Computed values

CuAgAuZn (No. 119) was studied in r2SCAN meta-GGA, where its wavelength (dip in reflectance) equals 420 nm and its reflectance (dip in reflectance) equals 37 %. Within r2SCAN meta-GGA, TiPd2Cu (I4/mmm) is found to have a wavelength (dip in reflectance) of 420 nm and a reflectance (dip in reflectance) of 51 %. Within r2SCAN meta-GGA, Ca6Al2Bi (No. 71) is found to have a wavelength (dip in reflectance) of 610 nm and a reflectance (dip in reflectance) of 48 %. YTa3C4 (Cmmm) was studied in r2SCAN meta-GGA, where its wavelength (dip in reflectance) equals 600 nm and its reflectance (dip in reflectance) equals 30 %. Within r2SCAN meta-GGA, ScRuPtIn (F-43m) is found to have a wavelength (dip in reflectance) of 530 nm and a reflectance (dip in reflectance) of 43 %. SrIr2GeSi (No. 107) was studied in r2SCAN meta-GGA, where its wavelength (dip in reflectance) equals 460 nm and its reflectance (dip in reflectance) equals 35 %. TiNi2Zn (No. 225) was studied in r2SCAN meta-GGA, where its wavelength (dip in reflectance) equals 460 nm and its reflectance (dip in reflectance) equals 47 %. InSnSe (No. 139) was studied in r²SCAN+rVV10, where its wavelength (dip in reflectance) equals 410 nm and its reflectance (dip in reflectance) equals 51 %.